When monoclinic Mo₉Ta₂ in C2/m, no. 12 is calculated with LDA, the mean density of states in a window of roughly ±0.4 eV centred on EF is 0.536 states/eV per atom.
We ran r²SCAN on cubic CuRhSc₂ in Fm3̄m, no. 225 and found that its atomic volume is 16.8 A^3/atom.
We ran GGA-PBEsol on monoclinic MgPb₄S₄Se₄Sn₂Zn in Pm, no. 6 and found that its shortest Se–X distance (X in the first shell) is 2.606 angstrom and its largest Se–ligand distance in the first coordination shell is 3.203 angstrom.
When Ga3Al2P2Sb3 in I-4m2 (+1.5% shear strain between [110] and [001]) is calculated with r²SCAN, the elastic strain energy is 0.866 meV atom⁻¹ and the shear stress component is 0.736 GPa.
We ran r²SCAN on CsFe2As2 in I4/mmm (remark: doubtful) and found that its K0 is 50 GPa.
When tetragonal Bi₂O₂Pb₅ in P4/mmm, no. 123 is calculated with LDA (remark: doubtful: it includes the strain energy of another functional's geometry), the formation enthalpy is -0.44 eV/atom.
We ran HSEsol on orthorhombic FeN₂Zr₄ in Cmcm, no. 63 (ferromagnetic (001) planes stacked antiferromagnetically) and found that its computed band gap is 0.00 eV.
When trigonal HfPt₃S₄Se₄ in P3m1, no. 156 (at 1 gigapascals) is calculated with r2SCAN+D3(BJ), the lattice parameter a is 3.642 angstrom, the c-axis length is 21.27 angstrom, the density is 8.209 g/cm3, the average nearest-neighbor distance ⟨dNN⟩ is 2.482 angstrom and the average Hf-site bond length (6 nearest neighbors) is 2.538 angstrom.
We ran GGA-PBEsol on tetragonal InNi₉Sn₂ in P4/mmm, no. 123 and found that its atomic volume is 12.5 A^3/atom.
We ran r²SCAN on PbWF6 in R-3 and found that its mean density of states in a window of roughly ±0.2 eV centred on EF is 1.827 states/eV per atom.
When hexagonal Kr (krypton) in P6₃/mmc, no. 194 (ε = +2% along [11̄00], all other strain components zero) is calculated with ωB97X, the computed band gap is 12.91 eV. When unstrained Kr (solid, Fm-3m) is measured, the band gap is 11.7 eV.
When Ga6As3P2Sb in Cm (+3% uniaxial strain along [001]) is calculated with TASK, the onset of the high-absorption region (α ≥ 10/μm) is 1.848 eV, the spectral reflectance at 589 nm is 37.73 %, the real part of the complex refractive index at 193 nm is 1.618 and the k at 193 nm is 2.741.